When CsInTe (P3m1, no. 156) is calculated with RPA@r²SCAN, the formation enthalpy is -0.71 eV per atom.

We ran AM05 on Ga3AlN2P2 (Cm, no. 8) and found that its mean atomic volume is 15.4 Å³ per atom.

When sodium niobate (R3m, no. 160) is calculated with r2SCAN, the orientationally averaged electronic relative permittivity εr,∞ is 4.738, the isotropically averaged refractive index n(λ → ∞) is 2.177 and the optical anisotropy Δn (ne − no) is -0.092.

We ran HISS+SOC on NbWIr6 (P-6m2) and found that its electronic density of states near the Fermi level (within about 0.2 eV) is 0.318 states/eV per atom.